At the PBEsol level, Sn$_2$CsBr$_5$ (I4/mcm) (-1.5% uniaxial deformation along [110]) (remark: doubtful) shows a hole eff. mass (directional harmonic avg.) of 1.574 m0.